| crystal | space group | system | functional | remark | result |
|---|---|---|---|---|---|
| Mg3SSeTe(100) surface | Imm2 | 8.5 Å thick layer | GGA-PBEsol | - | average nearest-neighbour interatomic distance 2.506 Å; height difference between the highest and lowest nuclei in the film 6.798 Å; shortest nearest-neighbor distance 2.402 Å |
| fluorite-type CoSi2 | Fm-3m | (110) surface, 3.8 Å film | GGA-PBEsol | - | average nearest-neighbour interatomic distance 2.274 Å; height difference between the highest and lowest nuclei in the film 2.028 Å; shortest nearest-neighbor distance 2.274 Å |
| InGaPSb | P3m1 | (11-20) surface, 6.3 Å film | GGA-PBEsol | - | average nearest-neighbour interatomic distance 2.488 Å; height difference between the highest and lowest nuclei in the film 5.117 Å; shortest nearest-neighbor distance 2.344 Å |
| Ta2Mo2AsP3(010) surface | Cm | 6.6 Å thick layer | GGA-PBEsol | - | average nearest-neighbour interatomic distance 2.432 Å; height difference between the highest and lowest nuclei in the film 5.394 Å; shortest nearest-neighbor distance 2.355 Å |
| Sb4Se3Te3 | C2/m | ultrathin sheet, 2-layer slab | rev-vdW-DF2 | - | average nearest-neighbour interatomic distance 2.909 Å; thickness between the outermost atoms 17.20 Å; average spacing between adjacent layers 9.899 Å |
| Fe2O3(0001) surface | R-3c | 4.4 Å thick layer | GGA-PBEsol | doubtful | average nearest-neighbour interatomic distance 1.787 Å; height difference between the highest and lowest nuclei in the film 3.210 Å; shortest nearest-neighbor distance 1.764 Å |
| CdZnNCl(11-20) surface | R3m | 5.2 Å thick layer | GGA-PBEsol | - | average nearest-neighbour interatomic distance 2.059 Å; height difference between the highest and lowest nuclei in the film 4.300 Å; shortest nearest-neighbor distance 1.828 Å |
| MgAl2(11-20) surface | P-3m1 | 5.9 Å thick layer | DFT-LDA | - | average nearest-neighbour interatomic distance 2.823 Å; height difference between the highest and lowest nuclei in the film 4.708 Å; shortest nearest-neighbor distance 2.745 Å |